Computed values

Task: estimate the AM05 result for a neutral barium vacancy defect (next to 3 S and 3 Se) in ordered BaS₀.₂₅Se₀.₇₅ (No. 166) (supercell size: 32 atoms) (remark: doubtful: the moment doesn't fit the electron count, so bands are partly filled on this k-mesh).
Answer: total spin moment m_s of the cell 1.632 μB and largest atomic spin magnetic moment 0.156 μB

Task: estimate the DFT-HSE06 result for an yttrium-on-americium substitution in a sheet of AmOBr (x_Y = 25%).
Answer: total spin moment m_s of the cell 18 μB and largest atomic spin magnetic moment 5.358 μB